r2SCAN+rVV10 gives C4H8N2S2 (space group C2/c) a shear modulus (VRH average) of 8.40 GPa, a Hill-averaged Young's modulus of 21.25 GPa and a VRH Poisson's ratio of 0.264.
DFT-PBEsol predicts that Nb3W2Mo4 (space group P-3m1) has a shear modulus (VRH average) of 111.8 GPa, a Hill-averaged Young's modulus of 293.2 GPa, an elastic stiffness coefficient c11 of 405.5 GPa, an elastic stiffness coefficient c12 of 174.4 GPa, an elastic stiffness coefficient c13 of 202.4 GPa and an elastic stiffness coefficient c33 of 361.6 GPa.
MACE-MPA-0 (machine-learned potential) gives Ti5Ga (space group Cmmm) a shear modulus (VRH average) of 31.57 GPa, a Hill-averaged Young's modulus of 86.66 GPa, a VRH Poisson's ratio of 0.372, a longitudinal sound velocity vl (polycrystalline) of 5.504 km/s, a vt (polycrystal) of 2.482 km/s and a ΘD (elastic) of 326.1 K.
SevenNet-l3i5+D3(BJ) (machine-learned potential) predicts that Al3BAs4 (space group Cm) (on the lattice of Ga3BAs4) has a shear modulus (VRH average) of 33.82 GPa, a Hill-averaged Young's modulus of 87.34 GPa, a VRH Poisson's ratio of 0.291, a longitudinal sound velocity vl (polycrystalline) of 5.296 km/s, a vt (polycrystal) of 2.873 km/s and a ΘD (elastic) of 352.6 K.
PET-MAD-S 1.6 (machine-learned potential) gives Pd7Tl (space group Fm-3m) a shear modulus (VRH average) of 34.04 GPa, a Hill-averaged Young's modulus of 95.01 GPa, an elastic stiffness coefficient c11 of 176.6 GPa, an elastic stiffness coefficient c12 of 139.0 GPa, an elastic stiffness coefficient c44 of 50.62 GPa and a VRH Poisson's ratio of 0.396.
optPBE-vdW predicts that Hf2TiS6 (space group P-31m) has a shear modulus (VRH average) of 23.17 GPa, a Hill-averaged Young's modulus of 56.91 GPa, an elastic stiffness coefficient c11 of 137.3 GPa, an elastic stiffness coefficient c12 of 27.54 GPa and an elastic stiffness coefficient c13 of 7.65 GPa.
SevenNet-0 (machine-learned potential) predicts that CsNa2As (space group R3m) has a shear modulus (VRH average) of 7.46 GPa, a Hill-averaged Young's modulus of 18.42 GPa, an elastic stiffness coefficient c11 of 31.26 GPa, an elastic stiffness coefficient c12 of 7.94 GPa, an elastic stiffness coefficient c13 of 5.75 GPa and an elastic stiffness coefficient c33 of 12.83 GPa.
DFT-PBEsol gives Al4NP2As (space group Pm) (on the lattice of Ga4NP2As) a shear modulus (VRH average) of 47.83 GPa, a Hill-averaged Young's modulus of 121.9 GPa, a VRH Poisson's ratio of 0.275, a longitudinal sound velocity vl (polycrystalline) of 7.215 km/s, a vt (polycrystal) of 4.022 km/s and a ΘD (elastic) of 507.2 K.
PET-OMAD-S (machine-learned potential) predicts that PbCd2S3 (space group C2/c) has a shear modulus (VRH average) of 28.63 GPa, a Hill-averaged Young's modulus of 74.69 GPa, a VRH Poisson's ratio of 0.305, a longitudinal sound velocity vl (polycrystalline) of 3.884 km/s, a vt (polycrystal) of 2.059 km/s and a ΘD (elastic) of 245.8 K.
DFT-PBEsol gives MoO3 (space group P63) a shear modulus (VRH average) of 56.78 GPa, a Hill-averaged Young's modulus of 137.3 GPa, an elastic stiffness coefficient c11 of 144.7 GPa, an elastic stiffness coefficient c12 of 40.80 GPa and an elastic stiffness coefficient c13 of 36.54 GPa.
Stillinger-Weber (force field) predicts that ordered Cd0.4Zn0.6Se0.6Te0.4 (space group R3m) has a shear modulus (VRH average) of 26.22 GPa, a Hill-averaged Young's modulus of 68.56 GPa, an elastic stiffness coefficient c11 of 101.0 GPa, an elastic stiffness coefficient c12 of 44.33 GPa, an elastic stiffness coefficient c13 of 37.43 GPa and an elastic stiffness coefficient c33 of 94.72 GPa.
PET-OMat-S (machine-learned potential) gives Ba8Cu3Au3Zn2 (space group P1) a shear modulus (VRH average) of 9.88 GPa, a Hill-averaged Young's modulus of 25.73 GPa, an E − E(Fmm2 order, 100% unlike pairs) of 2.092 meV per atom, a VRH Poisson's ratio of 0.301, a longitudinal sound velocity vl (polycrystalline) of 2.399 km/s and a vt (polycrystal) of 1.279 km/s.
PET-OMAD-S (machine-learned potential) gives HgPbZn2Te4 (space group C2/m) a shear modulus (VRH average) of 18.34 GPa, a Hill-averaged Young's modulus of 49.32 GPa, a VRH Poisson's ratio of 0.345, a longitudinal sound velocity vl (polycrystalline) of 3.046 km/s, a vt (polycrystal) of 1.483 km/s and a ΘD (elastic) of 167.2 K.
SevenNet-l3i5 (machine-learned potential) predicts that HfTi2W2N5 (space group R3m) (remark: doubtful: it relaxed to a cell whose proportions differ from the given one's by over 8%) has a shear modulus (VRH average) of 26.63 GPa, a Hill-averaged Young's modulus of 77.32 GPa, an elastic stiffness coefficient c11 of 285.3 GPa, an elastic stiffness coefficient c12 of 241.2 GPa, an elastic stiffness coefficient c13 of 252.1 GPa and an elastic stiffness coefficient c33 of 391.9 GPa.
DFT-PBEsol predicts that ordered Mg0.5Cd0.5S (space group Pmc21) has a shear modulus (VRH average) of 17.28 GPa, a Hill-averaged Young's modulus of 47.28 GPa, a VRH Poisson's ratio of 0.368, a longitudinal sound velocity vl (polycrystalline) of 4.840 km/s and a vt (polycrystal) of 2.213 km/s.
MACE-MPA-0 (machine-learned potential) predicts that YSbO4 (space group I41/amd) has a shear modulus (VRH average) of 46.64 GPa, a Hill-averaged Young's modulus of 123.5 GPa, an elastic stiffness coefficient c11 of 189.7 GPa, an elastic stiffness coefficient c12 of 55.31 GPa, an elastic stiffness coefficient c13 of 82.25 GPa and an elastic stiffness coefficient c33 of 253.0 GPa.
SevenNet-l3i5 (machine-learned potential) gives Ba2Mg6SnSi2 (space group Cm) a shear modulus (VRH average) of 16.04 GPa, a Hill-averaged Young's modulus of 41.85 GPa, a VRH Poisson's ratio of 0.304, a longitudinal sound velocity vl (polycrystalline) of 4.200 km/s, a vt (polycrystal) of 2.228 km/s and a ΘD (elastic) of 244.7 K.
PET-OMat-S (machine-learned potential) predicts that Ta3Zr3VBi2 (space group P-62m) has a shear modulus (VRH average) of 32.09 GPa, a Hill-averaged Young's modulus of 87.75 GPa, an elastic stiffness coefficient c11 of 154.4 GPa, an elastic stiffness coefficient c12 of 107.4 GPa, an elastic stiffness coefficient c13 of 97.10 GPa and an elastic stiffness coefficient c33 of 110.2 GPa.
MACE-MPA-0 (machine-learned potential) gives Ag2SiSe2S (space group Cmc21) a shear modulus (VRH average) of 9.24 GPa, a Hill-averaged Young's modulus of 25.62 GPa, a VRH Poisson's ratio of 0.387, a longitudinal sound velocity vl (polycrystalline) of 3.184 km/s, a vt (polycrystal) of 1.368 km/s and a ΘD (elastic) of 158.8 K.
DFT-HSE06 predicts that ordered MnSe0.5Te0.5 (space group P3m1) (remark: not the ground state) has a shear modulus (VRH average) of 13.68 GPa, a Hill-averaged Young's modulus of 37.29 GPa, an elastic stiffness coefficient c11 of 64.88 GPa, an elastic stiffness coefficient c12 of 37.65 GPa, an elastic stiffness coefficient c13 of 33.69 GPa and an elastic stiffness coefficient c33 of 68.62 GPa.
PET-OMat-S (machine-learned potential) gives HoTeH (space group P-6m2) (remark: not the ground state) a shear modulus (VRH average) of 50.25 GPa, a Hill-averaged Young's modulus of 121.8 GPa, an elastic stiffness coefficient c11 of 123.3 GPa, an elastic stiffness coefficient c12 of 35.13 GPa, an elastic stiffness coefficient c13 of 45.30 GPa and an elastic stiffness coefficient c33 of 139.0 GPa.
PET-OMat-S (machine-learned potential) gives ordered Cs0.4Na0.2Li0.4Br (space group P1) (P1 order) a shear modulus (VRH average) of 5.61 GPa, a Hill-averaged Young's modulus of 14.55 GPa, a largest normal-mode wavenumber at the simulation cell's Brillouin-zone center of 333.0 1/cm, an energy relative to the C2/m ordering of 20.07 meV per atom, a VRH Poisson's ratio of 0.297 and a longitudinal sound velocity vl (polycrystalline) of 2.399 km/s.
PET-MAD-S 1.6 (machine-learned potential) gives WMo4Ge3 (space group I4/mcm) a shear modulus (VRH average) of 105.8 GPa, a Hill-averaged Young's modulus of 270.3 GPa, an elastic stiffness coefficient c11 of 388.2 GPa, an elastic stiffness coefficient c12 of 126.0 GPa, an elastic stiffness coefficient c13 of 119.1 GPa and an elastic stiffness coefficient c33 of 322.4 GPa.
DFT-PBEsol gives SrAgAs (space group Immm) a shear modulus (VRH average) of 30.81 GPa, a Hill-averaged Young's modulus of 77.67 GPa, a total energy with respect to the P-6m2 structure of 91.70 meV per atom, a VRH Poisson's ratio of 0.261, a longitudinal sound velocity vl (polycrystalline) of 3.939 km/s and a vt (polycrystal) of 2.241 km/s.
DFT-PBEsol predicts that LiSnNO (space group Pmmn) (on the lattice of LiTiNO) has a shear modulus (VRH average) of 126.2 GPa, a Hill-averaged Young's modulus of 321.8 GPa, a VRH Poisson's ratio of 0.276, a longitudinal sound velocity vl (polycrystalline) of 7.518 km/s and a vt (polycrystal) of 4.185 km/s.
PET-OMat-S (machine-learned potential) predicts that Zr2TaSb (space group P4/mmm) has a shear modulus (VRH average) of 50.86 GPa, a Hill-averaged Young's modulus of 134.0 GPa, an elastic stiffness coefficient c11 of 181.2 GPa, an elastic stiffness coefficient c12 of 116.7 GPa, an elastic stiffness coefficient c13 of 77.53 GPa and an elastic stiffness coefficient c33 of 196.1 GPa.
MACE-MPA-0 (machine-learned potential) predicts that Ba4GaTaO8 (space group Cmmm) has a shear modulus (VRH average) of 45.77 GPa, a Hill-averaged Young's modulus of 118.2 GPa, a VRH Poisson's ratio of 0.291, a longitudinal sound velocity vl (polycrystalline) of 4.801 km/s, a vt (polycrystal) of 2.605 km/s and a ΘD (elastic) of 341.2 K.
PET-OMAD-S (machine-learned potential) predicts that BeZn5S5Se (space group P3m1) has a shear modulus (VRH average) of 35.09 GPa, a Hill-averaged Young's modulus of 91.24 GPa, an elastic stiffness coefficient c11 of 122.6 GPa, an elastic stiffness coefficient c12 of 55.89 GPa, an elastic stiffness coefficient c13 of 43.56 GPa and an elastic stiffness coefficient c33 of 154.3 GPa.
rVV10 gives TaCoTe5 (space group Cmcm) a shear modulus (VRH average) of 17.89 GPa, a Hill-averaged Young's modulus of 46.72 GPa and a VRH Poisson's ratio of 0.306.
PET-OMat-S (machine-learned potential) gives MnCo4Al2Cd (space group Pmmm) a shear modulus (VRH average) of 76.93 GPa, a Hill-averaged Young's modulus of 198.4 GPa, a VRH Poisson's ratio of 0.289, a longitudinal sound velocity vl (polycrystalline) of 5.844 km/s, a vt (polycrystal) of 3.182 km/s and a ΘD (elastic) of 455.5 K.
PET-OMat-S (machine-learned potential) predicts that ZrCo2Zn (space group Fm-3m) has a shear modulus (VRH average) of 71.03 GPa, a Hill-averaged Young's modulus of 184.2 GPa, an elastic stiffness coefficient c11 of 224.0 GPa, an elastic stiffness coefficient c12 of 114.5 GPa, an elastic stiffness coefficient c44 of 84.52 GPa and a VRH Poisson's ratio of 0.297.
MACE-MPA-0 (machine-learned potential) gives YRh2GaPb (space group P4/nmm) a shear modulus (VRH average) of 18.37 GPa, a Hill-averaged Young's modulus of 51.94 GPa, an elastic stiffness coefficient c11 of 112.6 GPa, an elastic stiffness coefficient c12 of 83.66 GPa, an elastic stiffness coefficient c13 of 99.68 GPa and an elastic stiffness coefficient c33 of 131.5 GPa.